| formula | space group | case | lab value | functional | minimum direct G0W0 band gap (r2SCAN starting point) [eV] | smallest vertical gap minus band gap by single-shot GW on r2SCAN orbitals [eV] |
|---|---|---|---|---|---|---|
| ScB₃C₃ | No. 189 | start: r²SCAN | - | G0W0 from r2SCAN | 1.43 | 0.40 |
| RbAgCuVTe4 | Ama2 | start: r²SCAN | - | G0W0 from r2SCAN | 1.24 | 0.01 |
| TaVO5 | Cmcm | - | - | G0W0 from r2SCAN | 4.22 | 0.06 |
| magnesium gallium telluride (MgGa₂Te₄) | No. 82 | start: r²SCAN | - | G0W0 from r2SCAN | 2.71 | 0.09 |
| AgIn(SO₄)₂ | No. 12 | start: r²SCAN | - | G0W0 from r2SCAN | 6.17 | 0.33 |
| In7As5Te3 | R3m | start: r²SCAN | - | G0W0 from r2SCAN | 0.90 | 0.06 |
| Ruddlesden-Popper Sr₂TiO₄ | No. 139 | start: r²SCAN | - | G0W0 from r2SCAN | 4.30 | 0.29 |
| NaCl-type BaS | - | start: r²SCAN | smallest direct gap 3.94 eV (NaCl type, single crystal, 2 K, direct gap at X point) | G0W0 from r2SCAN | 4.03 | 0.13 |
| Cd₂Zn₃Se₃S₂ | No. 36 | start: r²SCAN | - | G0W0 from r2SCAN | 2.55 | 0.00 |
| Sc2O3 | R-3c | start: r²SCAN | Sc2O3 (bixbyite, Ia-3): band gap 6.3 eV | G0W0 from r2SCAN | 6.96 | 0.14 |
| AlGeTe | No. 166 | start: r²SCAN | - | G0W0 from r2SCAN | 1.25 | 0.00 |
| B13C3N12 | P-3m1 | start: r²SCAN | - | G0W0 from r2SCAN | 2.64 | 0.51 |
| potassium zinc rhodium selenide (KZn₂RhSe₄) | No. 164 | start: r²SCAN | - | G0W0 from r2SCAN | 2.22 | 0.28 |
| Sr₃Te₂S | No. 164 | start: r²SCAN | - | G0W0 from r2SCAN | 3.97 | 0.72 |
| wurtzite-derived ZnSiN₂ | - | start: r²SCAN | - | G0W0 from r2SCAN | 5.55 | 0.35 |
| CaB₂C₂ | No. 140 | - | - | G0W0 from r2SCAN | 1.62 | 0.60 |
| AgBO₂ | No. 9 | start: r²SCAN | - | G0W0 from r2SCAN | 3.48 | 0.07 |
| Te₂SO₇ | No. 31 | start: r²SCAN | - | G0W0 from r2SCAN | 5.86 | 0.08 |
| barium carbide (Ba₂C₃) | No. 12 | start: r²SCAN | - | G0W0 from r2SCAN | 0.87 | 0.00 |
| Cs₃Li₂MgPSeS | No. 129 | start: r²SCAN | - | G0W0 from r2SCAN | 2.68 | 0.00 |
| rubidium tantalum oxide (RbTaO₃) | No. 160 | start: r²SCAN | - | G0W0 from r2SCAN | 4.92 | 0.68 |
| K2BiInS4 | P2/c | start: r²SCAN | - | G0W0 from r2SCAN | 3.31 | 0.31 |
| molybdenum sulfide (Mo₃S₈) | No. 156 | start: r²SCAN | - | G0W0 from r2SCAN | 1.99 | 0.00 |
| NiAs-type MgSe | P63/mmc | start: r²SCAN | MgSe (zinc blende, F-43m): band gap 4.05 eV (300 K) | G0W0 from r2SCAN | 4.21 | 0.06 |
| Sr3Ca(O2)4 | I4/mcm | start: r²SCAN | - | G0W0 from r2SCAN | 6.14 | 0.00 |
| Rb₄Nb₄SbO₆(B₂O₅)₃(BO₃) | No. 1 | start: r²SCAN | - | G0W0 from r2SCAN | 5.63 | 0.03 |
| RuTeSe | No. 198 | start: r²SCAN | - | G0W0 from r2SCAN | 0.73 | 0.19 |
| actinium tantalum oxide (AcTaO₄) | No. 88 | - | - | G0W0 from r2SCAN | 7.08 | 0.00 |
| yttrium selenide (Y₂Se₃) | No. 62 | start: r²SCAN | - | G0W0 from r2SCAN | 1.44 | 0.00 |
| Au₃SbS₃ | No. 161 | start: r²SCAN | - | G0W0 from r2SCAN | 2.46 | 0.30 |
| GaSe | C2/m | start: r²SCAN | GaSe (ε, P-6m2): smallest direct gap 2.03 eV (single crystal, 300 K, from excitonic lineshape fit to absorption edge, E perpendicular to c, optical absorption) | G0W0 from r2SCAN | 2.53 | 0.00 |
| LiAlSiTe₂Se₂ | No. 5 | start: r²SCAN | - | G0W0 from r2SCAN | 3.43 | 0.05 |